1. (112) boundary between rutile TiO2 grains tilted symmetrically about [1-10]: hybrid DFT (HSE06) (remark: from thin grains and few k-points, so it can be tenths of an eV off; may depend on the cell's size) calculated gap energy E_g 3.63 eV, highest filled level measured from the bulk valence band maximum -0.12 eV, lowest empty level referenced to the bulk CBM 0.12 eV
2. boron monoarsenide (BAs) (F-43m), under uniaxial tension along [100], all other stress components relaxed: HSE06 on r2SCAN geometries (remark: on a coarse k-mesh that may miss the band edges) E_g at σ_max(r2SCAN) 0.00 eV
3. elemental silicon (Si) (Fd-3m), periodically ordered alloy containing 1 Bi_Si per 16 Si lattice sites, neutral Si15Bi supercell, space group F-43m, (111)[11-2] shear, all other stress components relaxed: DFT (r2SCAN) (remark: on a k-mesh that may miss the band edges) calculated HOMO–LUMO gap under 38.5% shear strain (zero if the impurity introduces free carriers) 0.00 eV, calculated HOMO–LUMO gap under 42% shear strain (zero if the impurity introduces free carriers) 0.00 eV, calculated HOMO–LUMO gap under 44% shear strain (zero if the impurity introduces free carriers) 0.00 eV, calculated HOMO–LUMO gap under 45.5% shear strain (zero if the impurity introduces free carriers) 0.00 eV, calculated HOMO–LUMO gap under 46.4% shear strain (zero if the impurity introduces free carriers) 0.00 eV, calculated HOMO–LUMO gap under 47.2% shear strain (zero if the impurity introduces free carriers) 0.00 eV
4. Σ13 (320)[001] symmetric tilt grain boundary in rutile SnO2: DFT (PBEsol) (remark: from thin grains and few k-points, so it can be tenths of an eV off; may depend on the cell's size) calculated gap energy E_g 0.81 eV
5. hafnium(IV) oxide (HfO2) (P21/c), baddeleyite lattice, a < b < c, β = 100°, stretched along [001], other σ_ij = 0: HSE06 on r2SCAN geometries (remark: on a coarse k-mesh that may miss the band edges) E_g at σ_max(r2SCAN) 5.92 eV
6. gallium monoarsenide (GaAs) (F-43m): DFT (r2SCAN) (remark: on a k-mesh that may miss the band edges) calculated electronic band gap 0.91 eV; vs experimental value: band gap 1.43 eV (bulk)
7. CeO2 (Fm-3m), fluorite-type structure, in shear on (001) along [110], other stresses relaxed: DFT (r2SCAN) (remark: on a k-mesh that may miss the band edges) calculated bandgap under a shear strain of 17.5% 2.20 eV, calculated bandgap under a shear strain of 21% 2.23 eV
8. trisilicon tetranitride (Si3N4) (P63/m), structure type β-Si3N4, tensile axis ∥ [10-11], other σ_ij = 0: DFT (r2SCAN) (remark: on a k-mesh that may miss the band edges) calculated band gap at 12.5% tensile strain 3.88 eV, calculated band gap at 15% tensile strain 3.45 eV, calculated band gap at 17.5% tensile strain 3.01 eV, calculated band gap at 20% tensile strain 2.57 eV, calculated band gap at 22.5% tensile strain 2.13 eV, calculated band gap at 24% tensile strain 1.80 eV
9. Σ = 17 [1-10](223) symmetrical tilt boundary in diamond cubic carbon: hybrid DFT (HSE06) (remark: from thin grains and few k-points, so it can be tenths of an eV off; a lower structure may exist) calculated gap energy E_g 5.25 eV, highest filled level measured from the bulk valence band maximum -0.27 eV, lowest empty level referenced to the bulk CBM -0.38 eV
10. germanium (Ge) (Fd-3m), isotropic in-plane tensile strain, (111) orientation, out-of-plane lattice spacing optimized: HSE06 on r2SCAN geometries (remark: on a coarse k-mesh that may miss the band edges) E_g at σ_max(r2SCAN) 0.00 eV
11. gallium mononitride (GaN) (P63mc), wurtzite phase, under uniaxial tensile stress in the [2-1-13] direction: HSE06 on r2SCAN geometries (remark: on a coarse k-mesh that may miss the band edges) E_g at σ_max(r2SCAN) 1.52 eV
12. aluminium nitride (AlN) (P63mc), wurtzite phase, under uniaxial tensile stress in the [2-1-13] direction: HSE06 on r2SCAN geometries (remark: on a coarse k-mesh that may miss the band edges) E_g at σ_max(r2SCAN) 3.44 eV